Calculated properties

## wurtzite GaN, Cr substituting for Ga (CrGa), charge 0, spin 3/2, about C1 symmetry, nucleus: Ga with 4 N at 1.94 to 1.96 Å, 3.16 Å from the atom with the most spin
HSE06 results
remark: the isotropic part lacks core polarization
isotropic ⁶⁹Ga hyperfine coupling a: 17.5 MHz
axial ⁶⁹Ga hyperfine coupling b (A∥ = a + 2b): 1.06 MHz